Computed values

According to DFT (PBEsol), AuCu2Sn(001) in Cmcm (4.4 Å film) has a surface energy of 0.97 J/m2.

At the DFT (PBEsol) level, AgAl4(100) in C2/m (4.1 Å film) shows a surface energy of 1.05 J/m2.

According to DFT (PBE), the (100) surface of Na3VO4 in I-42m (5.0 Å film) (remark: doubtful: it includes the strain energy of another functional's geometry) has a surface energy of 0.71 J/m2.

According to DFT (PBEsol), bismuth oxyselenide(101) in I4/mmm (7.4 Å film) has a surface energy of 0.48 J/m2.

At the SevenNet-l3i5 (machine-learned potential) level, ordered Ga0.6Al0.4As(010) in Cm (8.1 Å film) shows a surface energy of 0.60 J/m2.

According to SevenNet-l3i5 (machine-learned potential), the (001) surface of MnP-type PdSi in Pnma (12.4 Å film) has a surface energy of 1.22 J/m2.

At the r2SCAN meta-GGA level, the (001) surface plane of lautite (CuAsS) (10.7 Å film) shows a surface energy of 1.05 J/m2.

At the revPBE level, zinc blende boron monophosphide(110) (4.8 Å film) (remark: doubtful: it includes the strain energy of another functional's geometry) shows a surface energy of 1.86 J/m2.

At the MACE-MPA-0 (machine-learned potential) level, ScInO3(10-11) in R-3 (13.2 Å film) shows a surface energy of 1.58 J/m2.

According to DFT (PBE), Mo6C5(110) in C2/m (4.4 Å film) has a surface energy of 2.16 J/m2.

At the PW91 level, MgZr2O5(001) in Cmcm (15.6 Å film) (remark: doubtful: it includes the strain energy of another functional's geometry) shows a surface energy of 1.43 J/m2.

According to PET-OMat-S (machine-learned potential), Mn2Fe3(001) in Immm (6.3 Å film) has a surface energy of 2.72 J/m2.

At the DFT (PBE) level, the (10-10) surface of AuCuSb2 in P-3m1 (14.9 Å film) (remark: doubtful: it includes the strain energy of another functional's geometry) shows a surface energy of 0.33 J/m2.

At the WC level, In2AlSb3(100) in I-4m2 (6.8 Å film) (remark: doubtful: it includes the strain energy of another functional's geometry) shows a surface energy of 0.55 J/m2.

According to MACE-MPA-0 (machine-learned potential), fluorite-type cobalt disilicide(111) in Fm-3m (18.6 Å film) has a surface energy of 1.51 J/m2.

According to r2SCAN meta-GGA, Sc2Ni2Sn(100) in P4/mbm (10.5 Å film) (remark: doubtful: it includes the strain energy of another functional's geometry) has a surface energy of 1.53 J/m2.